AlGaP2 (No. 160) by PBE => lattice parameter a 3.895 Å, unit-cell parameter c 19.08 Å, D_calc 3.154 g cm⁻³, mean NN distance 2.383 Å, shortest interatomic distance 2.382 Å